Computed values

HgMgSeTe in Pmm2 / PBE0 / calculated smallest direct gap 1.896 eV
Na3As-type lithium phosphide, under biaxial strain of +1% in the (11-20) plane / r²SCAN / calculated smallest direct gap 2.516 eV
HgAl2S4 in I-4 / GGA-PBEsol / calculated smallest direct gap 2.164 eV
BaCu2S2 in I4/mmm / r2SCAN+D4 / calculated smallest direct gap 0.671 eV; vs expt.: BaCu2S2 (α, Pnma): band gap = 2.3 eV